Formula, Symmetry, Case, Functional, Remark, Result
bare Rh(111) slab, -, "surface Rh atom (bonded to 9 Rh, and to Ru of the adsorbate; level with the adsorbate-free surface's top heavy atom) beside the adsorbed product of the step Ru(dmbd)(CO)3 → Ru(dmbd)(CO)2* + CO* (dmbd = 2,3-dimethylbutadiene), coverage 1.01 per nm²", RPBE ΔSCF on r2SCAN+rVV10 geometries, "its lab check passed, but had no case like this; the product may have lower forms", "Rh 3d5/2 BE (vs. EF, one-point calibration to experiment) 306.92 eV; rhodium 3d5/2 core-electron binding energy shift (ΔCEBE) from the same level in the substrate -0.30 eV"
CoGa5Y, No. 123, r2SCAN structure, LAK + Boltzmann transport with a constant mean free path, not checked against measurements, "transverse orbital magnetoresistance Δρ/ρ at Bλ = 100 T nm (averaged over three axes) 1.6 %; transverse orbital magnetoresistance Δρ/ρ at Bλ = 1000 T nm (averaged over three axes) 45 %; longitudinal orbital MR (three-axis average, field × mean free path = 100 T nm) 0.45 %; longitudinal orbital MR (three-axis average, field × mean free path = 1000 T nm) 9.9 %"
"hydroxylated β-Ga2O3 substrate, (010) face, OH site density 5.8 nm^-2 (terminal) and 5.8 nm^-2 (bridging)", -, "reaction O-GaMe2* + H2O → O-GaMe(OH)* + CH4 (co-reactant's ligand exchange; following O-H* + GaMe3 → O-GaMe2* + CH4; the grafted Ga is bonded to one O and one OH of the surface), 1.37 nm² cell", transition-state theory on rev-vdW-DF2//r2SCAN+rVV10, r2SCAN+rVV10 missed its lab check on barriers, log10 of the rate coefficient in s⁻¹ for crossing the barrier out of the adsorbed state at 300 °C 6.2; log10 of the rate coefficient in s⁻¹ for crossing the barrier out of the adsorbed state at 400 °C 7.1
interstitial H in amorphous In-Ga-Zn oxide (In:Ga:Zn = 1:1:2), -, "162-atom sample no. 4, Fermi level at the conduction band minimum, against ½H2", HSE06 hybrid DFT, a learned potential made the glass; not checked against measurements; includes a lasting rearrangement of the glass, lowest formation energy over all sites for a hydroxyl next to two trapped electrons at charge -1 -0.40 eV
amorphous Ga-Zn oxide (Ga:Zn = 1:5), -, O atom (of those within 4 Å) whose 1s level changes most at an O vacancy (charge +2), LAK on r2SCAN geometries, such values missed their lab check; a learned potential made the glass; some sites include a lasting rearrangement of the glass, "absolute value of C_Q(¹⁷O), averaged over 8 sites 3.06 MHz; 8-site minimum of the magnitude of C_Q = eQV_zz/h for O-17 1.54 MHz; max abs(C_Q) of ¹⁷O over 8 sites 4.89 MHz; 1σ variation over 8 sites in the unsigned ¹⁷O NMR quadrupolar coupling C_Q 1.20 MHz"
MeSO3H adsorbed on amorphous SiO2 with 2.1 OSiMe3 and 2.1 OH per nm², -, "coverage 0.69 per nm², intact", ωB97M-V//r2SCAN+rVV10, "not checked against measurements; distant slab atoms move, so it may depend on the cell's size; one small patch, and a learned potential made the glass; the surface is metastable, as it has a lower form", adsorption energy (negative if bound) -0.99 eV
adsorbate-free Si(001)-(2x1), -, "band of the Si-H stretch of SiH bonded to three Si (one mode per cell) at the reacting site after the step SiH4(g) → SiH3* + H* (at neighbouring atoms of two dimers in one row (bare Si and bare Ge)), 2.4 nm² cell", r2SCAN+rVV10, "not checked against measurements; this method's intensities are noisy on Si and Ge, and weak ones by twofold or more; the product may have lower forms", "infrared intensity I⊥ (per cell, field perpendicular to the surface plane) 8.8 km/mol"
monoclinic HfO2, -, "ruthenium interstitial, charge +3, spin 1/2, about Ci symmetry, nucleus: Hf with 7 O at 2.03 to 2.22 Å, 3.83 Å from the atom with the most spin, mean of 2 alike", DD-PBE0 on HSE06 geometries, -, Voronoi spin population of the atom 0.003 electrons
CH2F + O channel of gas-phase CH2FO dissociation, -, parent molecule: fluoromethoxy radical, PBE0-D3(BJ)//ωB97X-D3(BJ), not checked against measurements, energy required to break the bond at T = 0 K 4.42 eV
bare Ta(110) slab, -, "C atom (in C8H10O2Ru; bonded to 3 H and C; one of 2 alike) of the adsorbed product of the step Ru(dmbd)(CO)3 → Ru(dmbd)(CO)2* + CO* (dmbd = 2,3-dimethylbutadiene), coverage 0.81 per nm²", PBEsol ΔSCF on r2SCAN+rVV10 geometries, "not checked against measurements; the product may have lower forms; a charge-transfer final state, so the main line may lie higher", "core-level C 1s binding-energy shift (relative to C bonded to 3 H and C in gaseous Ru(dmbd)(CO)3, after adding the adsorbate-free surface's work function) -0.98 eV"
hydrogenated amorphous silicon carbide (SiC:H) with 42% H (modelled as Si40C44H60), -, "one CO molecule, at one cell's bottleneck, centred 1.62 Å from the nearest atom of the undisturbed glass, closest contact O to H 2.02 Å", r2SCAN+rVV10, "not checked against measurements; the glass is a bond-switching model; for the intact gas, which may also react with the glass", "permeation barrier (highest point on the lowest-barrier path through the glass, relative to the free gas) 0.98 eV; energy barrier for diffusion along the easiest path through the glass (highest point minus lowest-energy site) 1.07 eV; ΔZPE (permeation barrier) 0.05 eV"
gaseous PtBr2, -, -, PBE0-D3(BJ), spin-orbit coupling is treated only roughly, "broken-symmetry singlet–triplet energy difference, E(BS singlet) − E(triplet) 23.0 kJ mol⁻¹"
CH3N* → CH3* + N* on Ir(111), -, -, optB88-vdW//rev-vdW-DF2, not checked against measurements, ΔE of reaction with adsorbates at infinite separation 0.40 eV
amorphous oxide of In and Zn in the atomic ratio 2:1, -, "O atom (bonded to 4 In at 2.14 to 2.28 Å) (the 3rd highest in coupling of 3 such), defect-free, quenched sample 1", r2SCAN meta-GGA, such values missed their lab check; a learned potential made the glass, ¹⁷O quadrupolar coupling constant C_Q -1.94 MHz; EFG asymmetry parameter η 0.60
aqueous cleavage of the Si-N bond of Si(NHSiH3)2F-NHSiH3 (a cluster model of silicon nitride) by water (helped by NH4⁺), -, "3 further explicit waters, etchant at 1 mol/L, associative path", ωB97M-V/SMD//B3LYP-D4, this method missed its lab check, "free energy of the pre-reaction complex with respect to the isolated reactants at 25 °C 30.8 kJ mol⁻¹; ΔG_TS1 relative to the sum of the isolated reactants (Si–O bond making, T = 25 °C) 56.2 kJ mol⁻¹; free energy of intermediate 1 (adduct) at 25 °C with respect to the separated reactants 44.2 kJ mol⁻¹; second-intermediate free energy referenced to the free reactants (adduct, 25 °C) 69.3 kJ mol⁻¹; relative Gibbs energy of intermediate 3 (adduct, 25 °C, separated reactants = 0) 70.0 kJ mol⁻¹; free energy of the adduct INT4 relative to the isolated reactants at 25 °C 17.3 kJ mol⁻¹"
gas-phase electron-impact dissociative ionization e + POBr2 → POBr⁺ + Br + 2e, -, -, B2GP-PLYP-D3(BJ)//ωB97X-D3(BJ), not checked against measurements, 0 K thermochemical threshold energy 11.66 eV
clean α-Al2O3(0001) surface, -, "Zr atom (bonded to 4 Cl, and to 3 O of the surface) of intact adsorbed ZrCl4, coverage 0.73 per nm²", r2SCAN ΔSCF on r2SCAN+rVV10 geometries, "its lab check passed, but had no case like this; its calibration, in a metal, may not carry over; less sure, as electrons probably drifted into a level that the hole pulls down; less sure for a transition metal in a compound", Zr 3d5/2 XPS binding energy referred to the vacuum level of the surface before adsorption and calibrated to a single measured peak 187.99 eV
Mo substitution for W at the (112)[1-10] symmetric tilt GB in C11b-type WSi2, -, one solute atom per 0.82 nm², RPBE, not checked against measurements, "solute binding energy at the most stable site relative to a substitutional site in bulk WSi2, negative if bound -0.01 eV"
gaseous PH2Me, -, name: methylphosphine, ωB97X-D3(BJ), -, ZPE 1.498 eV; lowest vibrational frequency in the harmonic approximation 235 1/cm; highest normal-mode frequency (harmonic) 3168 1/cm
surface reaction Al(N(CH3)2)2(ads) + TiCl4(ads) → Al(N(CH3)2)2Cl(ads) + TiCl3(ads) on Al-terminated γ-TiAl(110), -, -, r2SCAN+rVV10//rev-vdW-DF2, "the same calculation in rev-vdW-DF2 missed its lab check; the energy of spin polarization is rev-vdW-DF2's; the program warned about an electronic state; close to its periodic image, so may depend on the cell's size; a lower minimum lies just before the saddle; the slab's lower magnetic state isn't used", activation energy relative to the separately adsorbed reactants 0.52 eV
Ru, No. 194, "freestanding [2-1-10]-oriented nanowire, 1.21 nm in diameter,, 23 atoms per repeat", r2SCAN meta-GGA, -, N_broken/N_bulk for bonds no longer than 3.17 Å in the ideal cut 20 %; fraction of atoms with CN < CN_bulk in the ideal bulk-truncated structure 61 %
amorphous InGaZnO4 quenched at 270 K/ps, -, "Zn atom (bonded to 4 O; 3.54 Å from the defect) at an O vacancy holding two H (charge 0; as two H on metals; the missing O was bonded to 2 In and 1 Ga; nearest metals Ga at 1.8 Å, In at 2.3 Å, Zn at 2.8 Å, In at 2.9 Å and Zn at 3.5 Å)", r2SCAN meta-GGA, such values missed their lab check; a learned potential made the glass; includes a lasting rearrangement of the glass, ⁶⁷Zn C_Q -9.2 MHz; EFG asymmetry parameter η 0.40
Si substituting for Ni at the coincidence interface of Si-terminated NiSi2(111) with Si-terminated 3C-SiC(111), -, "one antisite atom per 1.13 nm², matched at 9:13 surface cells, rotated by 13.9°, SiC strained by 2.9% and 2.9%", GGA-PBEsol, "the same calculation in r2SCAN missed its lab check; an idealized interface, with no sites tried inside the SiC; the conductor would break within itself first", Rice–Wang ΔW per antisite atom segregated to the NiSi2 fracture surface (negative if embrittling) -0.48 eV
the gas-phase oxidative addition WCp2 + H2O → WHCp2(OH), -, -, transition-state theory with Eckart tunneling on PBE0-D3(BJ)//ωB97X-D3(BJ), "the same calculation in ωB97M-V missed its lab check on rates; needs a change of spin, so may be far slower; may be far slower at low pressure; strong spin-orbit coupling is left out", "log10 k_HPL (singlet pathway, T = 100 °C, k in cm³/molecule/s) -17.5; log10 k_HPL (singlet pathway, T = 200 °C, k in cm³/molecule/s) -16.8; log10 k_HPL (singlet pathway, T = 300 °C, k in cm³/molecule/s) -16.3; log10 k_HPL (singlet pathway, T = 400 °C, k in cm³/molecule/s) -15.9"